Simulation summary

V$_{2}$GeC MAX phase, neutral vanadium vacancy (Vac$_\text{V}$), V-rich conditions | DFT (r2SCAN) | formation energy: 2.89 eV
monoclinic ZrO2 (P21/c), Ga on Zr's site next to Sr on Zr's site | hybrid DFT (HSE06) (remark: shallow levels aren't counted) | lowest stable charge: -3 e
Al$_{3}$O$_{3}$N(0 0 1) surface (Pnma), top layer half a plane of Al$_{2}$O$_{4}$, then Al, from the bulk band edges | hybrid DFT (HSE06) | ionization potential: 8.87 eV
La2MgO4 (Cmce), (111) surface, ending in O over La, La, O and O, from the bulk band edges | hybrid DFT (HSE06) | ionization potential: 4.97 eV
GaN, Sb replacing Ga (Sb$_\text{Ga}$) | hybrid DFT (HSE06) (remark: further charges may be stable) | transition level above valence band (+2/+1): 2.69 eV | transition level below conduction band (+2/+1): 0.51 eV | transition level above valence band (+1/0): 2.80 eV | transition level below conduction band (+1/0): 0.39 eV
CdZn$_{2}$Te$_{3}$ (Cc), Cd vacancy (V$_\text{Cd}$) | r2SCAN+rVV10 with HSE06 band edges (remark: further charges may be stable) | transition level above valence band (+2/-1): 0.08 eV | transition level below conduction band (+2/-1): 1.93 eV | transition level above valence band (-1/-2): 0.22 eV | transition level below conduction band (-1/-2): 1.79 eV
BaYFe2O5 (P4/mmm), (112) surface, ending in Fe over 2 O | r2SCAN+U | outer atoms move out from slab middle (Fe): -0.48 Å
Sr$_{2}$TiO$_{3}$F$_{2}$ (P4/nmm), Sr vacancy (V$_\text{Sr}$), 2c position, (x, y, z) = (0.25, 0.25, 0.4) | DD-RSH-CAM | transition level above valence band (0/-1): 1.62 eV | transition level below conduction band (0/-1): 4.52 eV | transition level above valence band (-1/-2): 1.94 eV | transition level below conduction band (-1/-2): 4.21 eV
LaAs2 (P21/c), C on As's site, site 4e at 0.28 0.62 0.45 | r2SCAN+rVV10 with HSE06 band edges | zero phonon line (hole capture at charge -1): 0.22 eV | relaxation energy (hole capture at charge -1): 0.14 eV | mean phonon energy (hole capture at charge -1): 18 meV | lower bound on the Huang Rhys factor (hole capture at charge -1): 7.8 | classical barrier to nonradiative capture (hole capture at charge -1): 0.01 eV
sulvanite-type Cu$_{3}$VSe$_{4}$, vanadium on the Cu site | r2SCAN with HSE06 band edges (remark: further charges may be stable) | unpaired electrons (charge +1): 3 | unpaired electrons (charge 0): 2
ScI$_{3}$ (R-3), I vacancy (V$_\text{I}$) | r2SCAN+rVV10 with HSE06 band edges | transition level above valence band (+1/0): 2.29 eV | transition level below conduction band (+1/0): 0.75 eV
BiCuO$_{3}$ (Pnma), neutral O vacancy (V$_\text{O}$), lattice site 8d, (x, y, z) = (0.17, 0.5, 0.82), μ_O at the O-rich limit | DFT (r2SCAN) | formation energy: 1.60 eV